Simulation summary

We ran SevenNet-l3i5 (machine-learned potential) on the (0001) surface of A-type Lu2O3 [P-3m1] (5.7 Å film) and found that its surface energy is 0.76 J/m². We ran PBEsol on the (110) face of TaRe₂ [No. 139] (11.1 Å thick film) and found that its surface energy is 3.02 J/m².